Simulation summary

HSE06 hybrid DFT run on As_Ga near the interface of Al2O3-capped, cation-terminated In0.5Ga0.5As(001), d = 6.5 Å from interface 1 on the In0.5Ga0.5As side, upper In0.5Ga0.5As (001) face with cation termination contacting Al2O3, 4×As coordination (remark: one site in one model; this method missed its lab check) finished: +1/0 trap level above the In0.5Ga0.5As valence band edge = 0.40 eV, Ec − E(+1/0), In0.5Ga0.5As = 0.12 eV, ε(+1/0) − E_VBM, a-Al2O3 = 2.80 eV, trap depth below the conduction band of amorphous Al2O3, +1/0 transition = 2.64 eV